Calculated properties

low-density a-InGaZnO4 (ρ = 5.53 g/cm³), O atom (bonded to 1 In and 2 Zn; 3.62 Å from the defect) at interstitial H (charge +1; as a hydroxyl; nearest metals Zn at 2.4 Å, Zn at 2.5 Å, Zn at 2.7 Å, In at 3.1 Å and Ga at 3.4 Å) by r²SCAN (remark: such values missed their lab check; a learned potential made the glass; includes a lasting rearrangement of the glass) -> quadrupole coupling C_Q of ¹⁷O 5.52 MHz, field-gradient asymmetry η 0.75